First-principles data

At the transition-state theory on r²SCAN+rVV10 level, the reaction O-H* + Ta(NtBu)(NMe2)3 → O-Ta(NtBu)(NMe2)2* + HNMe2 (Ta(NtBu)(NMe2)3 = (tert-butylimido)tris(dimethylamido)tantalum) at a full inhibitor layer of (dimethylamino)trimethylsilane (bound by SiMe3(NMe2) + H* → SiC3H9* + C2H7N; 2.8 per nm²), less one molecule per cell, on amorphous SiO2 with 4.1 OH per nm² (1.45 nm² cell, gas at 10 Pa) (remark: not checked against measurements; one patch of a glass that a learned potential made; the slab has a lower form; with estimated vibrations) shows an Arrhenius activation energy for desorption of the gaseous product at 250 °C of 0.63 eV, a log10 of the attempt frequency for desorption of the volatile product in s⁻¹ at 250 °C of 18.3 and a log10[k_des(product) (s⁻¹)] at 250 °C of 12.2.
According to transition-state theory on r²SCAN+rVV10, the reaction O-[C3H9Si]* + Hf(NMe2)4 → O-Hf(NMe2)3* + [C3H9Si]NMe2 (Hf(NMe2)4 = tetrakis(dimethylamido)hafnium) at a full inhibitor layer of (dimethylamino)trimethylsilane (bound by SiMe3(NMe2) → SiC3H9* + C2H6N*; 1.1 per nm²) on (0001)-oriented Ru with a (2×2) superstructure of hcp-bound O (one O per four surface Ru atoms) (A = 1.76 nm², P = 10 Pa) (remark: not checked against measurements; the separated products may be too high; with estimated vibrations) has an Arrhenius activation energy for desorption of the gaseous product at 250 °C of 1.37 eV, a log10 of the attempt frequency for desorption of the volatile product in s⁻¹ at 250 °C of 19.9 and a log10[k_des(product) (s⁻¹)] at 250 °C of 6.6.
According to transition-state theory on HSE06-D3(BJ)//r²SCAN+rVV10, the reaction F* + Hf(MeCp)2Me(OMe) → OMe* + Hf(MeCp)2MeF (Hf(MeCp)2Me(OMe) = methoxo(methyl)bis(methylcyclopentadienyl)hafnium) on amorphous HfO2 with a surface F density of 6.7 nm⁻² (A = 1.19 nm², P = 10 Pa) (remark: not checked against measurements; one patch of a glass that a learned potential made; the slab has a lower form) has an Arrhenius activation energy for desorption of the gaseous product at 250 °C of 1.19 eV and a log10[k_des(product) (s⁻¹)] at 250 °C of 7.8.